According to DD-PBE0 on HSE06 geometries, a nearest-neighbor N_i–Si_Al pair in 2H-AlN (charge -1, spin 1/2, about C1 symmetry, nucleus: N with 3 Al at 1.84 to 1.95 Å and 1 Si at 1.85 Å, 1.85 Å from the atom with the most spin) (remark: this charge is never the stable one) has an a_iso(¹⁴N) of 32.9 MHz, a ¹⁴N anisotropic hyperfine constant b (A∥ = a + 2b) of 2.94 MHz and a spin-up minus spin-down electron count in the atom's Voronoi cell of 0.071 electrons.